Computed values

Q: What does r2SCAN with independent particles and HSE06's gap, at 589 nm give for BaCa2(AsO4)2 (R-3) (gap: HSE06, wavelength: 589, thickness: 500)?
A: The refractive index at 589 nm, if that lies below the direct gap is 1.80 and the birefringence at 589 nm, if that lies below the direct gap is 0.004.